First-principles data

With r²SCAN+rVV10//rev-vdW-DF2, we obtain for cyclo[CCHCHCHCH] adsorbed on Si-terminated CoSi2(111) precovered with 2.0 Co(Cp) per nm² (supercell area of 1.49 nm²) (remark: the same calculation in rev-vdW-DF2 missed its lab check on clean surfaces; the clean surface's cell may differ in width) a ΔE_ads relative to the clean surface (positive = weaker adsorption) of 0.25 eV. Calculations on the gas-phase reaction ZnH(NEtMe) → Zn(NEtMe) + H with PBE0-D3(BJ) yield a BDE at 298 K of 328.0 kJ mol⁻¹ and an entropy change of the reaction at 298 K and 1 bar of 120 J/(mol K). With LAK on r²SCAN geometries, we obtain for an O atom (bonded to 1 In and 3 Zn at 1.95 to 2.25 Å) in amorphous ternary oxide containing indium and zinc in a mole ratio of 1 to 3 (melt-quench model no. 3, without defects) (remark: such values missed their lab check; a learned potential made the glass) a NQCC C_Q for ¹⁷O of -1.14 MHz. With transition-state theory on r²SCAN+rVV10, we obtain for tetrakis(dimethylamido)hafnium adsorbed on a full inhibitor layer of butanoic acid (bound by nPrCOOH + NH2* → C4H7O2* + NH3; 4.3 per nm²) on a-Si₃N₄ slab terminated by NH₂ (4.3 nm⁻²) and NH (4.3 nm⁻²) (cell footprint 1.16 nm², gas pressure set to 10 Pa) (remark: not checked against measurements; one patch of a glass that a learned potential made; the slab has a lower form; with estimated vibrations) a log10 θeq of the intact molecule at 250 °C, neglecting reactions of -9.0. With rev-vdW-DF2 on r²SCAN+rVV10 geometries, we obtain for Cu (single atom) / free-standing pristine 1L 1T-SnS₂ (remark: the same calculation in r2SCAN+rVV10 missed its lab check) a −ΔE_ads at the most stable site, relative to the free atom of 2.86 eV and a transition-state energy relative to the isolated atom, for passage through the sheet of -0.79 eV. With HSE06, we obtain for Ir on Ga's site in InGaZnO4 (P2/m) (Ga and Zn ordered in rows, charge +1, spin 1/2, about Cs symmetry, nucleus: Ga with 5 O at 1.89 to 2.23 Å, 3.16 Å from the atom with the most spin) a nuclear quadrupole coupling constant (NQCC) of gallium-69 of 9.32 MHz, a ηQ of 0.69, an atomic spin population (Voronoi partitioning) of -0.001 electrons and a local s-channel spin population (PAW-sphere projection) of -0.001 electrons. Calculations on thermal ALD of ruthenium films on Ru(0001) from Ru(PF₃)₅, with H₂ as the second reactant (doses: 10 Pa for 2 s then 100 Pa for 10 s, with 5 s purges) with a mean-field microkinetic model on rev-vdW-DF2 (worse than guessing on published processes) (remark: this model missed its lab check; no growth of Ru; that may be false, as this functional puts deposition too far uphill) yield a net growth per cycle (GPC) of Ru at 100 °C of 0.00 atoms/nm², a net growth per cycle (GPC) of Ru at 200 °C of 0.00 atoms/nm², a net growth per cycle (GPC) of Ru at 300 °C of 0.00 atoms/nm² and a net growth per cycle (GPC) of Ru at 400 °C of 0.00 atoms/nm². Calculations on H2 adsorbed on Cu2O(100) with 5.6 bridging OH per nm² (a model of copper's native oxide) (1.43 nm² cell) with optB88-vdW//r²SCAN+rVV10 (remark: not checked against measurements) yield an energy of molecular adsorption, with negative values meaning bound of -0.09 eV. Calculations on gaseous ScCl2⁺ (cation of: scandium dichloride) with ωB97M-V//ωB97X-D3(BJ) yield a GS spin multiplicity of 1. Calculations on the reaction CuI* + SiH3* → Cu* + SiH3I* on Cu(111) with harmonic transition-state theory on optB88-vdW//rev-vdW-DF2 (remark: the same calculation in rev-vdW-DF2 missed its lab check on barriers) yield a log₁₀(k1/s⁻¹), forward step, per site with θ = 1 for each adsorbed reactant, T = 200 °C of 0.7, a log₁₀(k1/s⁻¹), forward step, per site with θ = 1 for each adsorbed reactant, T = 300 °C of 2.7, a log₁₀(k1/s⁻¹), forward step, per site with θ = 1 for each adsorbed reactant, T = 400 °C of 4.0 and a log10 of the reverse rate constant in s⁻¹ at 300 °C, per site at unit coverages of 12.4. With HSE06, we obtain for iron replacing cadmium (Fe_Cd) in wurtzite cadmium(II) selenide (P6₃mc, hexagonal) (remark: this method missed its lab check on levels) a PL FWHM (300 K, electron capture, initial charge +1) of 0.29 eV. With r²SCAN + transition-state theory with r²SCAN vibrations, we obtain for the molybdenum vacancy (V_Mo) in pentamolybdenum trisilicide (Mo₅Si₃) (I4/mcm, tetragonal) (remark: this method missed its lab check on diffusion in compounds; a lower path may exist) a log10 of the basal-plane defect diffusion coefficient in cm²/s at 300 °C of -39.3. Calculations on the fragmentation pathway [CF₃Br]⁺ → CF₂Br + [F]⁺ (gas phase) with ωB97M-V//ωB97X-D3(BJ) (remark: not checked against measurements; a structure keeps a stray imaginary mode) yield a D(0 K) of 11.45 eV. Calculations on BaZrO₃ (perovskite) ((001) film at +1% biaxial strain, space group Fmmm, pseudocubic axes a ≤ b) with LDA (remark: the same calculation in PBEsol on the r2SCAN+rVV10 structure missed its lab check; its symmetry isn't settled) yield an ε∞,aa of 4.97, a b-axis optical permittivity of 4.90 and a c-axis electronic dielectric constant of 4.92. Calculations on a short-circuited ZrB₂(0001)/ZrO₂(001)/ZrB₂(0001) capacitor with a polar Pca2_1 film and B-terminated electrodes (film: 8 cation layers, single domain, electrodes: AlB₂-type ZrB₂ strained to film, interfaces: abrupt, polarization reference: cubic fluorite) with r²SCAN+rVV10 (remark: this method missed its lab check; includes any change in the interface's bonding) yield a switching-induced shift of the electron injection barrier (P away from minus toward the electrode) of -0.14 eV, a Φn(P away from electrode) − Φn(P toward electrode), scaled to a thick film of -0.12 eV and an effective screening length λ of -0.010 Å. With r²SCAN+rVV10//rev-vdW-DF2, we obtain for CH₃F on Rh(111) (remark: the same calculation in rev-vdW-DF2 missed its lab check on binding energies; the slab's lower magnetic state isn't used) a harmonic-oscillator adsorption free energy at 10 Pa, 200 °C of 0.63 eV, a harmonic-oscillator adsorption free energy at 10 Pa, 300 °C of 0.83 eV and a harmonic-oscillator adsorption free energy at 10 Pa, 400 °C of 1.02 eV. Calculations on the gas-phase reaction CH3CH2OH + Si(O)(OSiH3)2 → Si(OH)(OSiH3)2(OCH2CH3) (second reactant: a molecular model of a silanone, which is an Si=O; surface modeled: silica) with ωB97X-D3(BJ) yield a reacting H-O bond length in reactant 1 of 0.96 Å and a BO_Mayer(H–O) of the reacting bond in reactant 1 of 0.98. With r²SCAN+rVV10, we obtain for the etch step ClF3(g) → ClF (on 3 Re) + F (on 1 Re) + F (on 3 Re) (ClF3 breaking its Cl-F bond) on Re(0001) at zero adsorbate coverage (1.05 nm² supercell) (remark: not checked against measurements) a reaction energy ΔEr from the isolated reactants to the product of -7.27 eV. With PBE0-D3(BJ)//ωB97X-D3(BJ), we obtain for the gas-phase ion-pair formation e⁻ + Ta(CH2Ph)Cl4 → Ta(CH2Ph)Cl3⁺ + Cl⁻ + e⁻ (remark: not checked against measurements) a thermodynamic threshold energy at 0 K of 6.52 eV. Calculations on the vapor-phase ligand metathesis of SiH(CH₃)₃ with Zn(C₂H₅)₂ giving SiH(CH₂CH₃)(CH₃)₂ and Zn(C₂H₅)(CH₃) with ωB97M-V//ωB97X-D3(BJ) (remark: not checked against measurements) yield an enthalpy change from reactants to products at 298 K of -9.9 kJ mol⁻¹, a ΔGr at 1 bar and 100 °C of -16.2 kJ mol⁻¹, a ΔGr at 1 bar and 200 °C of -17.8 kJ mol⁻¹, a ΔGr at 1 bar and 300 °C of -19.3 kJ mol⁻¹ and a ΔGr at 1 bar and 400 °C of -20.8 kJ mol⁻¹. Calculations on the reaction [In(H₂O)₆]³⁺ + C₂H₂N₃⁻ ⇌ [In(C₂H₃N₃)(OH)(H₂O)₄]²⁺ + H₂O in aqueous solution (ligand, in any protonation state: 1,2,4-triazole) with LC-ωPBE-D3(BJ)/SMD//B3LYP-D4 with no outer waters (remark: the same calculation in ωB97M-V/SMD missed its lab check; the method's mean absolute error on like measurements is 8.8 log units) yield a log10 of the association constant at 25 °C of 18.3. Calculations on Si on the Al site at the Σ3 (112)[1-10] symmetric tilt grain boundary of CsCl-type NiAl (solute coverage 1.24 atoms/nm²) with LAK + Landauer transport (remark: the same calculation in r2SCAN missed its lab check on pure metals' clean boundaries; may not be converged) yield a RA_doped − RA_clean of 0.023 fΩ m², a specific resistance of 0.329 fΩ m², an electron reflection coefficient R (mean) of 25.6 % and a G/A (Landauer) of 0.7778 ×10¹⁵ S/m². Calculations on the Li + Xe system (two neutral atoms in free space) (positive sign corresponds to δ+ on Xe, lowest electronic state obtained) with scalar-relativistic r²SCAN yield a dipole at 0.1 Å internuclear separation of -0.54 D, a dipole at 0.125 Å internuclear separation of 1.41 D, a dipole at 0.15 Å internuclear separation of 2.14 D, a dipole at 0.2 Å internuclear separation of 1.84 D, a dipole at 0.25 Å internuclear separation of 1.77 D and a dipole at 0.3 Å internuclear separation of 2.15 D. With r²SCAN with HSE06 band edges, we obtain for a nickel interstitial defect (Niᵢ) in 4H-carborundum (remark: a lower state may be missing; less sure for a partly filled d or f shell; the host's gap may be too narrow) a trap level Et − Ev (0/+) of 0.69 eV and a trap depth Ec − Et (0/+) of 2.44 eV.